compound; case; functional; remark; C_Q(¹⁷O) [MHz]; electric field gradient asymmetry parameter
a-InGaZnO4 cooled at a rate of 3 × 10¹² K/s; O atom (bonded to 1 Ga and 2 Zn at 1.86 to 1.90 Å), sample 4, generated by quenching, no defect introduced; DFT-r2SCAN; "such values missed their lab check; a learned potential made the glass"; 4.04; 0.58